{"compound": "Ti2Sc", "space_group": "P-62m, hexagonal", "method": "r2SCAN meta-GGA", "plasma frequency [eV]": 1.86, "rms Fermi velocity [×10⁵ m/s]": 1.96, "resistivity times mean free path [×10⁻¹⁶ Ω m²]": 30.8, "lowest plasma frequency [eV]": 1.64, "highest plasma frequency [eV]": 1.96, "resistivity times mean free path along best axis [×10⁻¹⁶ Ω m²]": 29.7}